Calculated properties

Calculations on the β-zinc pyrophosphate (11-1) surface (half a layer of O termination above half a layer of O and P, from the bulk band edges) with r2SCAN yield an ionization potential of 9.16 eV.
Calculations on the (01-18) surface of InGaAsP (R3m) (ending in GaAs over InP, from the bulk band edges) with HSE06 yield an ionization potential of 5.11 eV.